Calculated properties

| Formula | Space group | Case | Functional | Remark | Result |
|---|---|---|---|---|---|
| Hf$_2$ZrC$_2$N | #107 | - | PET-OMAD-S (machine-learned potential) | - | shear modulus (Hill average) 163.7 GPa; Young's modulus (Hill average) 398.2 GPa; elastic constant C11 444.6 GPa; elastic constant C12 171.4 GPa; elastic constant C13 86.75 GPa; elastic constant C33 528.5 GPa |
| MgBeGe2P4 | I-4 | -1.2% biaxial strain in the (001) plane | r²SCANh | - | calculated band gap 2.0 eV |
| Nb$_3$In | #65 | - | MS-B86bl | - | formation energy 0.0 eV per atom |
| In$_5$Al$_3$As$_4$Sb$_4$ | #160 | - | r²SCAN+D4 | - | calculated band gap 0.0 eV |
| BeGeN2 | I-42d | - | PET-OMat-S (machine-learned potential) | - | bulk modulus 190 GPa |
| Y$_4$Ga$_2$Al | #166 | - | DFT (LDA) | - | calculated band gap 0.0 eV |
| Al$_3$BP$_3$As | #25 | - | DFT (r2SCAN) | - | lowest optical phonon at the zone centre (negative if imaginary) 101.1 cm⁻¹ |
| HgGaAlTeS2Se | P1 | - | optB86b-vdW | doubtful: it includes the strain energy of another functional's geometry | formation energy -0.6 eV per atom |
| Pd3Si2 | R-3m | +2.4% biaxial strain in the (0001) plane | hybrid DFT (HSE06) | - | density of states within about 0.2 eV of the Fermi level 0.323 states/eV per atom; mean in-plane stress, positive in tension 4.941 GPa |
| MgSc$_2$SiN$_4$ | #121 | - | HISS | - | calculated smallest direct gap 4.711 eV |
| IrAg7 | Fm-3m | - | PET-OMat-S (machine-learned potential) | - | lowest optical phonon at the zone centre (negative if imaginary) 74.87 cm⁻¹ |
| Cs$_2$CaI$_4$ | #139 | - | PET-MAD-S 1.6 (machine-learned potential) | - | bulk modulus 11 GPa |
| Na$_2$Mg$_2$Si$_2$O$_7$ | #162 | - | DFT (PBEsol) | doubtful | hole mass (harmonic mean over directions) 1.664 m_e |
| TaIrRhZn | #119 | [001] axis strained uniaxially by +1.5% | hybrid DFT (HSE06) | - | lowest optical phonon at the zone centre (negative if imaginary) 131.0 cm⁻¹ |
| La$_2$Sc$_2$Sn$_2$N | #139 | - | DFT (PBEsol) | - | formation energy -1.2 eV per atom |
| BaSr$_3$Zn$_2$ | #99 | under uniaxial strain of +2% in the [001] direction, other dimensions fixed | DFT (r2SCAN) | - | density of states within about 0.2 eV of the Fermi level 0.826 states/eV per atom; energy relative to the unstrained cell 1.661 meV/atom; uniaxial stress, positive in tension 0.643 GPa |